Q: What does r²SCAN give for Tb₂C₂Te (No. 15) (remark: 4f moments left out)?
A: The magnetization M is 0.00 μB per atom.

Task: estimate the r²SCAN result for ordered Sn₀.₅Ge₀.₂₅Si₀.₂₅ (No. 122).
Answer: volume 27.9 Å3/atom

Q: What does HSE06, as a correction to r²SCAN+rVV10 give for the (001) surface plane of SbSe₂ (No. 12)?
A: The HSE06 ionization potential is 5.07 eV and the E_vac − E_C (HSE06) is 3.88 eV.

Q: What does r²SCAN give for Ca2Rh (Fm-3m)?
A: The volume is 27.1 Å3/atom.

Task: estimate the PET-MAD, on structures that it relaxed and DFT didn't result for the (0001) surface plane of Ti₂InN (No. 194) (remark: on the Ti side of (0001), next to Ti).
Answer: dissociation barrier of adsorbed CO (MLIP, on MLIP-relaxed structures) 0.97 eV, MLIP transition-state energy for CO dissociation on MLIP-relaxed structures -2.13 eV and dissociative adsorption energy of CO with fragments on neighboring sites, relaxed and evaluated with a machine-learned potential -5.12 eV

Task: estimate the HSE result for rosiaite-type CaSb₂O₆.
Answer: N_v*K* (electrons, HSE06) 1, HSE06 electron effective mass along the lightest direction 0.37 m_0, largest principal electron effective mass (HSE06) 0.54 m_0, assured Fermi surface complexity factor for electrons from HSE06 1, assured m*_DOS,e (HSE06) 0.41 m_0 and minimum vertical separation between the two lowest conduction bands near the CBM (HSE06, up to 5 eV) 3.11 eV

Q: What does r²SCAN give for the (010) surface plane of TiGe₂ (No. 63) (remark: on the Ti side of (010), next to Ti)?
A: The final-state energy for H₂O dissociation onto adjacent sites (r2SCAN) is -1.09 eV.

Task: estimate the the study of a defect (r²SCAN+rVV10, against HSE06's band edges) result for Fe in an interstitial position in chalcopyrite CdSnSb₂.
Answer: formation energy of the defect with the Fermi level at mid-gap, under growth conditions that favour it 1.87 eV and midgap interstitial formation energy E_form relative to the elemental phase 1.87 eV

Q: What does RPBE give for the (110) surface plane of Ti₂Pt (No. 139)?
A: The hydrogen adsorption energy calculated with the RPBE functional is -0.72 eV, the sulfur adsorption energy calculated with the RPBE functional is -2.88 eV and the RPBE adsorption energy difference E_ads(H) − E_ads(S) is 2.16 eV.

Task: estimate the r²SCAN+U, scaled to measurement result for Cs2Mg2W3O12 (P213).
Answer: r²SCAN+U emission energy E_em of Mn²⁺ 1.87 eV

Task: estimate the r²SCAN result for the (202̄1) surface plane of ZrOsGe (No. 189).
Answer: work function 4.23 eV

Q: What does r²SCAN give for MnAl31 (Pm-3m)?
A: The magnetization M is 0.10 μB per atom.